Task: estimate the HISS result for an ordinary Si-O bond near the interface of HfSiO$_4$ with Si(001) (0.1 Å into the Si from interface 1, the upper (001) face of Si against HfSiO4, total charge 0, reaction: Si-O + HF → Si-F + H-O) (remark: one path at one site in one model; an end point may not be fully relaxed; more than one step, with one saddle converged; not checked against measurements).
Answer: transition-state energy, E$_{TS}$, with the bare neutral site and HF in the gas phase as the energy zero 1.49 eV

Task: estimate the HISS result for an O vacancy near the interface of HfO2/SiO2 on Si0.5Ge0.5(001) strained to Si (0.3 Å into the Si0.5Ge0.5 from interface 1, the upper (001) face of Si0.5Ge0.5 against SiO2, total charge 0, reaction: Si-Si + HF → Si-F + H-Si) (remark: one path at one site in one model; an end point may not be fully relaxed; more than one step, with one saddle converged; not checked against measurements).
Answer: transition-state energy, E$_{TS}$, with the bare neutral site and HF in the gas phase as the energy zero 1.75 eV

Q: What does r²SCAN+rVV10 give for near-interface oxygen vacancy in a-Al$_2$O$_3$/a-SiO$_2$ (6.1 Å into the amorphous SiO2 from interface 1, total charge 0, reaction: among the atoms of Si-Si + HF, a step that breaks F-H and forms Si-H and Si-F) (remark: one path at one site in one model; a more direct path may be much lower; may include a change elsewhere in the stack; not checked against measurements)?
A: The transition-state energy, E$_{TS}$, with the bare neutral site and HF in the gas phase as the energy zero is -0.31 eV.

Q: What does RPBE give for an O vacancy near the nitrided SiO$_2$/4H-SiC interface (polar faces) (2.3 Å into the amorphous SiO2 from interface 1, the Si face, (0001), of 4H-SiC against nitrided SiO2, total charge 0, reaction: among the atoms of Si-Si + HF, a step that breaks Si-Si and F-H and forms Si-H, Si-H and Si-F) (remark: one path at one site in one model; a more direct path may be much lower; not checked against measurements)?
A: The transition-state energy, E$_{TS}$, with the bare neutral site and HF in the gas phase as the energy zero is 2.43 eV.

Q: What does HISS give for a regular Al-O bond near the interface of Al$_2$O$_3$ on 4H-SiC(0001) (1.3 Å into the amorphous Al2O3 from interface 1, the Si face, (0001), of 4H-SiC against Al2O3, total charge 0, reaction: among the atoms of Al-O + HF, a step that breaks O-H and forms O-H) (remark: one path at one site in one model; a more direct path may be much lower; not checked against measurements)?
A: The transition-state energy, E$_{TS}$, with the bare neutral site and HF in the gas phase as the energy zero is 0.35 eV.